PBEsol gives SrTaIr in P4/nmm a bulk modulus of 65 GPa.

PBEsol predicts that hexagonal La2RhAs2 (lanthanum rhodium arsenide) in P63/mmc, No. 194 has a bulk modulus of 95 GPa.